Computed values

crystal; system; method; remark; out-of-plane component of the cation–anion relative polar displacement for cation layer 19 [Å]; out-of-plane component of the cation–anion relative polar displacement for cation layer 20 [Å]; out-of-plane component of the cation–anion relative polar displacement for cation layer 21 [Å]; out-of-plane component of the cation–anion relative polar displacement for cation layer 22 [Å]; out-of-plane component of the cation–anion relative polar displacement for cation layer 23 [Å]; out-of-plane component of the cation–anion relative polar displacement for cation layer 24 [Å]
short-circuited SrRuO3/PbTiO3/SrRuO3 (001) capacitor with a tetragonal P4mm film and RuO2-terminated electrodes; 25 cation planes thick, ending in PbO, cubic perovskite SrRuO3 strained to fit the film, abrupt single-domain model, planes counted from the interface that the polarization points away from; r²SCAN+rVV10; not checked against measurements; 0.37; 0.28; 0.37; 0.28; 0.36; 0.27